The (221) surface of Mo2CrB2 (space group P4/mbm) (no spin) was studied in PBEsol, where its surface formation energy equals 3.6 J/m².

Within r²SCAN+rVV10, TaPtTe$_3$ (space group P2$_1$/c) is found to have a formation enthalpy of -0.4 eV per atom.